Computed values

[LAK] L10 VPt: enthalpy of formation = -0.62 eV/atom
[hybrid DFT (HSE06)] ZnCN2 (space group No. 166): median energy of optical transitions = 8.521 eV
[hybrid DFT (HSE06)] Li3AgH4Se4 (space group No. 3): calculated bandgap energy = 3.27 eV
[DFT (PBEsol)] MoRh (space group P4/mmm): enthalpy of formation = -0.20 eV/atom
[hybrid DFT (HSE06)] CsAuTe (space group No. 63) (remark: doubtful): electron effective mass m* = 0.45 m0
[PBEsol+D3] MgZnC (space group No. 216), (1+1) SL: mh* (harmonic average over directions) = 0.197 m0, isotropic shear modulus μ (Hill approximation) = 91.59 GPa, isotropic Young's modulus in the Voigt–Reuss–Hill (VRH) scheme = 223.5 GPa, highest zone-center phonon frequency of the computed cell = 442.1 1/cm, ν_VRH = 0.220, isotropic aggregate VP = 7.346 km/s
[TASK] Fe2Ga (space group No. 164): magnetic moment per atom = 1.69 μ_B/atom
[DFT (r2SCAN)] Ca2ZrPbO6 (space group No. 12): electron effective mass m* = 0.41 m0
[DFT (r2SCAN)] Y2Fe2In (space group No. 65): density of states N(E) averaged over approximately EF ± 0.4 eV = 0.810 states/eV per atom
[AM05] ZrSnSi2O8 (space group No. 82), (1+1) SL: mean atomic volume = 9.9 Å³ per atom
[DFT (PBEsol)] BaCa2Zn2Cd2 (space group No. 166): mean atomic volume = 28.7 Å³ per atom
[MS-PBEl] Cd4Ag (space group No. 87): mean atomic volume = 20.2 Å³ per atom